| crystal | symmetry | functional | magnetization M [μB/atom] |
|---|---|---|---|
| HfTe4 | P4/mcc, no. 124 | rev-vdW-DF2 | 0.00 |